Simulation summary

Formula  Space group  Case  Method  Remark  Result
Cd4ZnS3Se2  Cm  substitutional As impurity at the S site (site 1 of 3), 1/9 substitution  HSE  -  calculated largest eigenvalue gap in the neighborhood of the Fermi level 1.448 eV; calculated HOMO-LUMO gap 0.000 eV
MnFe6  C2/m  -  GGA-PBE  doubtful  density of states within about 0.2 eV of the Fermi energy 1.683 states/eV per atom